Q: What does rev-vdW-DF2 give for the band of the symmetric C-H stretch of CH3 bonded to Ga (2 modes per cell) at the reacting site before the step O-GaMe2* + H2O → O-GaMe(OH)* + CH4 (earlier: GaMe3 binds at O-H and loses Me as CH4) on amorphous InGaZnO4 with 6.9 OH per nm² (1.2 nm² cell) (remark: such values missed their lab check in r2SCAN+rVV10; one small patch, and a learned potential made the glass)?
A: The harmonic wavenumber (intensity-weighted mean) is 2936 cm-1.

Q: What does r2SCAN ΔSCF on r2SCAN+rVV10 geometries give for a surface Cu atom (bonded to 2 O, and to Si of the adsorbate; 0.3 Å below the adsorbate-free surface's top heavy atom) beside reacted Si2H6 (split into SiH3 (on Cu and O) and SiH3 (on Cu)) on bare Cu2O(111) (coverage 0.81 per nm²) (remark: its lab check passed, but had no case like this; another termination may be more stable; the surface is metastable, as it has a lower form; includes a rearrangement of the slab; other products may be lower; less sure for a transition metal in a compound)?
A: The core-level Cu 2p3/2 binding-energy shift (relative to the substrate's own line) is 0.37 eV, the initial-state part of the Cu 2p3/2 shift (relative to the substrate's own line) is -0.08 eV and the final-state (screening) part of the Cu 2p3/2 shift (relative to the substrate's own line) is 0.45 eV.

Q: What does rev-vdW-DF2 give for the reaction CHCHCHCCHCH* + O* → CHCHCCHCCH* + OH* on Rh(100)?
A: The C-H distance in the transition state (breaking bond) is 1.50 Å, the H-O distance in the transition state (forming bond) is 1.20 Å, the magnitude of the transition state's imaginary frequency (rigid slab) is 1398 cm-1, the net Bader charge on the adsorbate in the transition state is -1.19 e and the zero-point correction to the forward barrier is -0.16 eV.

Task: estimate the ωB97M-V//r2SCAN+rVV10 result for BCl3 adsorbed on bare amorphous Al2O3 (coverage 0.90 per nm², intact) (remark: not checked against measurements; one small patch, and a learned potential made the glass; at best metastable, as a reacted form is lower in r2SCAN+rVV10; a bond of the surface opens).
Answer: adsorption energy (negative if bound) -2.12 eV